Simulation summary

Q: What does DFT-r2SCAN give for WTaO5 in Pmma (remark: doubtful: it includes the strain energy of another functional's geometry)?
A: The formation energy is -2.55 eV per atom.